First-principles data

With r²SCAN, we obtain for an O atom (neighbours Ga at 1.80 Å (which has 4 O), Zn at 1.94 Å (4 O), In at 2.22 Å (6 O); 2.55 Å from the defect) at an O vacancy holding two H (charge +1; as two H on metals; the missing O was bonded to 2 In, 1 Ga and 1 Zn; nearest metals Ga at 1.7 Å, Zn at 2.0 Å, In at 2.6 Å, In at 2.9 Å and Ga at 3.1 Å) in reduced-density amorphous InGaZnO4 (ρ = 5.53 g cm⁻³) (remark: a learned potential made the glass; the structure isn't a minimum in HSE06; this form is never the stable one in HSE06) a s-channel spin population in the atom's projector augmented-wave sphere of 0.002 electrons and an atomic p spin population (PAW sphere) of 0.040 electrons.